Compound, Symmetry, System, Theory, Remark, Result
Pt3NiAl4, P4/mmm, -, r2SCAN, -, D(E) averaged from about 0.4 eV below to about 0.4 eV above E_F 0.375 states/eV per atom
Sr2Pd4AuGa3, P-4m2, "neutral Sr vacancy, 30-atom cell", r2SCAN+SOC, -, D(E) averaged from about 0.4 eV below to about 0.4 eV above E_F 0.397 states/eV per atom
PdCuZnAl intermetallic, "P4mm, no. 99", "substitutional In on the Zn site (In_Zn), 1-in-8 replacement", PBEsol, -, D(E) averaged from about 0.4 eV below to about 0.4 eV above E_F 0.279 states/eV per atom
Hf5CuPb3 intermetallic, "P6_3/mcm, no. 193", "substitutional Sb on the Pb site (Sb_Pb), 1-in-12 replacement", optB88-vdW, -, D(E) averaged from about 0.4 eV below to about 0.4 eV above E_F 0.714 states/eV per atom
CoPd7 intermetallic, "Fm-3m, no. 225", "substitutional Zn on the Pd site (Zn_Pd) (next to 2 Co and 10 Pd), 1-in-28 replacement", r2SCAN, -, D(E) averaged from about 0.4 eV below to about 0.4 eV above E_F 0.902 states/eV per atom; spin polarization near the Fermi level -39.80 %; net μ_spin per cell 18.26 Bohr magnetons; largest local spin magnetic moment μ_spin 2.402 Bohr magnetons
ruthenium iridium silicide Ru2IrSi3, "P4/mmm, no. 123", -, LDA, -, D(E) averaged from about 0.4 eV below to about 0.4 eV above E_F 0.540 states/eV per atom
TiNb2As, P1, "neutral Ti vacancy, 32-atom cell", optB88-vdW, -, D(E) averaged from about 0.4 eV below to about 0.4 eV above E_F 0.871 states/eV per atom
Pd3Au2In2 intermetallic, "R-3m, no. 166", -, r2SCAN, -, D(E) averaged from about 0.4 eV below to about 0.4 eV above E_F 0.325 states/eV per atom
Sc3Sb2Te, C2/m, "Mn substituting for Sb, 1 in 10", PBEsol, -, D(E) averaged from about 0.4 eV below to about 0.4 eV above E_F 0.432 states/eV per atom
zirconium titanium nitride ZrTiN, "C2/m, no. 12", "neutral vacancy on the N sublattice (V_N), supercell size: 36 atoms", HSE03, -, D(E) averaged from about 0.4 eV below to about 0.4 eV above E_F 0.563 states/eV per atom
infinite-layer CaCuO2, -, "neutral interstitial F (F_i), supercell size: 32 atoms", PBEsol, -, D(E) averaged from about 0.4 eV below to about 0.4 eV above E_F 0.241 states/eV per atom
Mg3Y3Ir2Zn intermetallic, "P31m, no. 157", "substitutional Zr on the Y site (Zr_Y), 1-in-9 replacement", vdW-DF-cx, -, D(E) averaged from about 0.4 eV below to about 0.4 eV above E_F 0.656 states/eV per atom
HfCr6P4, P-6m2, "Sb substituting for P (6-fold site), 1 in 12", PBEsol, doubtful, D(E) averaged from about 0.4 eV below to about 0.4 eV above E_F 0.911 states/eV per atom; spin polarization near the Fermi level 3.28 %; net μ_spin per cell 0.564 Bohr magnetons; largest local spin magnetic moment μ_spin 1.073 Bohr magnetons
Co5Pd4Ni intermetallic, "P3m1, no. 156", "substitutional Pt on the Co site (Pt_Co) (site 3 of 5), 20% Pt-doped", PBEsol, -, D(E) averaged from about 0.4 eV below to about 0.4 eV above E_F 1.079 states/eV per atom; spin polarization near the Fermi level -59.17 %; net μ_spin per cell 9.652 Bohr magnetons; largest local spin magnetic moment μ_spin 1.990 Bohr magnetons
MgPtPdAg intermetallic, "Pmmm, no. 47", -, PBEsol, -, D(E) averaged from about 0.4 eV below to about 0.4 eV above E_F 0.436 states/eV per atom
yttrium palladium arsenide Y2PdAs2, "P6_3mc, no. 186", "substitutional Pt on the Pd site (Pt_Pd), 1-in-8 replacement", r2SCAN+rVV10, doubtful, D(E) averaged from about 0.4 eV below to about 0.4 eV above E_F 0.180 states/eV per atom